Computed values

amorphous InGaZnO4 with 6.9 OH per nm², surface Ga atom (bonded to 3 O, and to O of the adsorbate; 1.2 Å below the adsorbate-free surface's top heavy atom) beside reacted MeOH (split into CH3O (on Ga) and H (on O)), coverage 0.86 per nm² by r2SCAN+rVV10 (remark: one small patch, and a learned potential made the glass; the surface is metastable, as it has a lower form; other products may be lower) → shortest bond length Ga-O 1.82 Å, longest bond length Ga-O 1.91 Å, bond length Ga-O (to the adsorbate) 1.84 Å
CH3NH2 adsorbed on Ru(10-11) by detailed balance with unit sticking on rev-vdW-DF2 (remark: this method missed its lab check on binding energies) → log10 of the desorption rate constant in s⁻¹ (200 °C) 2.2, log10 of the desorption rate constant in s⁻¹ (300 °C) 4.6, log10 of the desorption rate constant in s⁻¹ (400 °C) 6.2
OH-terminated m-HfO2(-111) (terminal OH: 2.3 nm⁻², bridging OH: 2.3 nm⁻²), surface Hf atom (bonded to 6 O and H; 1.6 Å below the adsorbate-free surface's top heavy atom; one of 2 alike) beside intact adsorbed SiH3(NiPr2), coverage 0.76 per nm² by PBEsol ΔSCF on r2SCAN+rVV10 geometries (remark: its lab check passed, but had no case like this; less sure for a transition metal in a compound) → core-level Hf 4f7/2 binding-energy shift (relative to the substrate's own line) 0.04 eV
PtAl [P213], free-standing 0.59 nm diameter [111] nanowire, 16 atoms per repeat, as Al8Pt8 by RPBE on rescaled r2SCAN geometries (remark: partly reconstructed from the ideal cut) → density of states at the Fermi level 0.679 states/(eV atom)
amorphous Al2O3 with 7.2×10¹⁴ OH/cm², reaction PhPO3H2 → C6H6O3P* + H* (by O-H scission; PhPO3H2 = phenylphosphonic acid), 1.11 nm² cell by HSE06-D3(BJ)//r2SCAN+rVV10 (remark: r2SCAN+rVV10 missed its lab check on barriers; a lower path may exist; one patch of a glass that a learned potential made; other bonds change too; the slab has a lower form) → transition-state energy (relative to the separated reactants) -1.68 eV
(111)-oriented CoSi2 with a bare surface ending in the atomic planes Si, Co, Si, Cl atom (bonded to Si and Co of the surface) of reacted TiCl4 (split into Cl3Ti (on Co and Si) and Cl (on Co and Si)), coverage 0.91 per nm² by RPBE ΔSCF on r2SCAN+rVV10 geometries (remark: its lab check passed, but had no case like this; other products may be lower) → core-level Cl 2p3/2 binding energy (from the Fermi level, calibrated to one measured line) 198.93 eV
H3O⁺-mediated Zr–O bond hydrolysis in ZrF3–OZr(OH)3 (ZrO2 cluster model) in aqueous solution, 3 further explicit waters, etchant at 1 mol/L, hydrolysis by B3LYP-D4/C-PCM (remark: this method missed its lab check; the metal has fewer neighbors than in many solids, so may react far more easily than its film; the metal may hold too few waters; ωB97M-V's barriers on metals are below measured ones; forms with a further bridge, which can be much lower, were left out) → Gibbs energy rise at 25 °C (between the two points that set ωB97M-V's barrier) 49.8 kJ/mol
clean (110) surface of AlAs, reaction Al(CH3)3(g) → Al(CH3)2* + CH3* (dissociative adsorption; Al(CH3)2 goes to the As atom and CH3 to the Al atom) at two bonded surface atoms (bare Al and bare As), 1.36 nm² cell by ωB97M-V//r2SCAN+rVV10 (remark: r2SCAN+rVV10 missed its lab check on barriers) → activation barrier (from the adsorbed state) 0.22 eV, transition-state energy (relative to the separated reactants) -1.38 eV, reverse barrier 0.33 eV, overall barrier (largest rise from any state to a later one) 0.22 eV
amorphous oxide with a metal composition of In:Ga:Zn = 10:1:1, O atom (bonded to 3 In and 1 Ga; to 2 In, 1 Ga and 1 Zn without the defect; 3.68 Å from the defect) at an O vacancy (charge +2; the missing O was bonded to 2 In and 1 Ga; nearest metals In at 2.0 Å, In at 2.2 Å, Ga at 2.3 Å, In at 3.6 Å and Zn at 3.8 Å) by r2SCAN meta-GGA (remark: such values missed their lab check; a learned potential made the glass; includes a lasting rearrangement of the glass) → quadrupole coupling C_Q of ¹⁷O 1.67 MHz, field-gradient asymmetry η 0.49
bare W(110), reaction Hf(OtBu)4 → Hf(OtBu)3* + OtBu* (Hf(OtBu)4 = tetrakis(tert-butoxo)hafnium) at a full inhibitor layer of butanethiol (bound by BuSH → C4H9* + S* + ½ H2; 2.7 per nm²), 1.48 nm² cell, gas at 10 Pa by transition-state theory on optB88-vdW//r2SCAN+rVV10 (remark: not checked against measurements; the inhibitors move aside, over an unknown barrier; the product can fall back, so it assumes a further step that takes 1 s; with estimated vibrations) → log10 of the net rate per site in s⁻¹, ignoring competing reactions (150 °C) -32.1, log10 of the net rate per site in s⁻¹, ignoring competing reactions (250 °C) -28.3, log10 of the net rate per site in s⁻¹, ignoring competing reactions (350 °C) -27.1
methyl-terminated amorphous SiO2 with residual OH (2.8 Si-CH3 and 1.4 OH per nm²), a model of SiOCH, HfCl4 adsorbed on a full inhibitor layer of bis(dimethylamino)dimethylsilane (bound by SiMe2(NMe2)2 + H* → SiC4H12N* + C2H7N; 0.7 per nm²), 1.45 nm² cell, gas at 10 Pa by transition-state theory on r2SCAN+rVV10 (remark: not checked against measurements; one patch of a glass that a learned potential made; the slab may have a lower form; with estimated vibrations) → log10 of the equilibrium fractional coverage by the intact molecule, ignoring reactions (250 °C) -8.9
single gas-phase pair of neutral Ba and La atoms, lowest electronic state found by scalar-relativistic r2SCAN → energy of the next electron configuration found above the lowest (2.2 Å apart) 0.28 eV, energy of the next electron configuration found above the lowest (2.4 Å apart) 0.19 eV, energy of the next electron configuration found above the lowest (2.6 Å apart) 0.04 eV, energy of the next electron configuration found above the lowest (2.8 Å apart) 0.03 eV